{"formula": "ZnFe₅O₈", "sg": "F4̄3m, No. 216", "xc": "PBEsol+DMFT at 600 K, paramagnetic", "largest instantaneous local moment along one axis by DMFT [μB]": 4.77, "paramagnet's largest lasting local moment along one axis by DMFT [μB]": 4.7, "gap of the paramagnet by DMFT [eV]": 3.7}
{"formula": "CsIrCl5", "sg": "P2/c", "xc": "a test of r2SCAN+rVV10's magnetic order (no splitting calculated)", "mean altermagnetic splitting in HSE06 [eV]": 0.000}